First-principles data

F (space group Fmmm) by rev-vdW-DF2 (remark: doubtful) → directional harmonic mean hole mass ⟨1/m_h*⟩⁻¹ 3.014 m0
15R-carborundum (space group R3m, no. 160), under +0.75% shear between [11-20] and [1-100] by r²SCAN → directional harmonic mean hole mass ⟨1/m_h*⟩⁻¹ 0.595 m0, ΔE vs. the undeformed cell 0.379 meV atom⁻¹, shear component of the stress tensor 1.568 GPa; vs lab value: unstrained SiC (6H, P63mc): hole mass 1 m_e
barium calcium hafnium oxide (BaCaHf2O6) (space group Pmm2, no. 25) by r²SCAN (remark: doubtful) → directional harmonic mean hole mass ⟨1/m_h*⟩⁻¹ 1.589 m0
cesium rubidium palladium carbide (CsRbPdC2) (space group P3m1, no. 156) by r2SCAN+rVV10 (remark: doubtful) → directional harmonic mean hole mass ⟨1/m_h*⟩⁻¹ 0.617 m0
C3H6CrN2O6 (space group P21/m, no. 11), -1.5% (001) biaxial strain by r2SCAN+rVV10 (remark: doubtful) → directional harmonic mean hole mass ⟨1/m_h*⟩⁻¹ 4.729 m0
La2YIn3S6 (space group C2/m) by r²SCAN → directional harmonic mean hole mass ⟨1/m_h*⟩⁻¹ 0.363 m0
Ga5P2As2Sb (space group C2, no. 5) by LDA → directional harmonic mean hole mass ⟨1/m_h*⟩⁻¹ 0.106 m0
Pb3In2O6 (space group I4/mmm) by r²SCAN → directional harmonic mean hole mass ⟨1/m_h*⟩⁻¹ 1.367 m0, median photon energy hν for optical transitions 5.300 eV
lead zinc tungstate (space group I4/m, no. 87) by GGA-PBEsol (remark: doubtful) → directional harmonic mean hole mass ⟨1/m_h*⟩⁻¹ 0.591 m0
W4S3Se5 (space group Pm, no. 6), -0.8% (001) biaxial strain by MS2 → directional harmonic mean hole mass ⟨1/m_h*⟩⁻¹ 0.833 m0
Y2SeO6 (space group I-42m, no. 121), lattice parameters set to Y2SO6 values by LDA (remark: doubtful) → directional harmonic mean hole mass ⟨1/m_h*⟩⁻¹ 1.848 m0
barium silver chromium telluride (BaAgCrTe3) (space group P21/m, no. 11), spin-polarized, FM by HSE → directional harmonic mean hole mass ⟨1/m_h*⟩⁻¹ 0.369 m0, maximum spin magnetic moment on a single atom 3.511 Bohr magnetons
CaCdOS (space group P63mc, no. 186), under uniaxial strain of +0.5% in the [0001] direction by LDA → directional harmonic mean hole mass ⟨1/m_h*⟩⁻¹ 0.486 m0
MgCd4STe4 (space group I-4m2, no. 119) by r²SCAN → directional harmonic mean hole mass ⟨1/m_h*⟩⁻¹ 0.290 m0, Hill shear modulus 14.37 GPa, VRH-averaged elastic modulus E 38.82 GPa, C11 68.03 GPa, C12 25.78 GPa
Cd3HgSSe3 (space group Pm) by LMBJ → directional harmonic mean hole mass ⟨1/m_h*⟩⁻¹ 0.400 m0
NaGeBiTe3 (space group P3m1), +2% uniaxial strain along [0001] by r²SCAN → directional harmonic mean hole mass ⟨1/m_h*⟩⁻¹ 0.453 m0, ΔE vs. the undeformed cell 1.429 meV atom⁻¹, uniaxial stress σ (positive in tension) 0.772 GPa
CsTaAs2O8 (space group C2/m, no. 12) by r²SCAN (remark: doubtful) → directional harmonic mean hole mass ⟨1/m_h*⟩⁻¹ 4.216 m0
rubidium potassium cadmium oxide (RbKCdO2) (space group I4mm, no. 107), -3% (001) biaxial strain by revTPSS → directional harmonic mean hole mass ⟨1/m_h*⟩⁻¹ 2.005 m0, ΔE vs. the undeformed cell 5.838 meV atom⁻¹, mean in-plane normal stress in the tension-positive convention -1.251 GPa
Al2SSe2 (space group I41md, no. 109) by GLLB-SC → directional harmonic mean hole mass ⟨1/m_h*⟩⁻¹ 0.569 m0
strontium nickel chloride (SrNiCl6) (space group R-3, no. 148) by LDA+U (remark: doubtful) → directional harmonic mean hole mass ⟨1/m_h*⟩⁻¹ 2.201 m0
K2ScInO4 (space group P-6m2), +2% biaxial strain in the (0001) plane, other dimensions held by GGA-PBEsol (remark: doubtful) → directional harmonic mean hole mass ⟨1/m_h*⟩⁻¹ 1.250 m0
thallium sodium cadmium sulfide (TlNaCdS2) (space group P2/c, no. 13) by GGA-PBEsol (remark: doubtful) → directional harmonic mean hole mass ⟨1/m_h*⟩⁻¹ 0.669 m0
Cd2Pb2SSe3 (space group P3m1, no. 156) by vdW-DF-C09 → directional harmonic mean hole mass ⟨1/m_h*⟩⁻¹ 0.655 m0
NaSbO3 (space group Cmcm), -1% uniaxial strain along [010] by optB88-vdW (remark: doubtful) → directional harmonic mean hole mass ⟨1/m_h*⟩⁻¹ 1.577 m0